Simulation summary

InGaZnO4 with an amorphous structure, O atom (neighbours Zn at 2.04 Å (which has 4 O), In at 2.11 Å (4 O), In at 2.16 Å (5 O), In at 2.22 Å (6 O); 3.15 Å from the defect) at an O vacancy (charge +1; the missing O was bonded to 1 In and 2 Ga; nearest metals Ga at 2.2 Å, In at 2.3 Å, Ga at 2.9 Å, In at 2.9 Å and Zn at 3.6 Å) by HSE06 on r2SCAN geometries (remark: not checked against measurements; a learned potential made the glass; this form is never the stable one in HSE06) -> ¹⁷O isotropic hfcc -45.5 MHz, oxygen-17 principal hyperfine parameter A of smallest magnitude -34.7 MHz, ¹⁷O hyperfine tensor eigenvalue of second-largest magnitude -34.9 MHz, principal value of A(¹⁷O) with the largest magnitude -67.0 MHz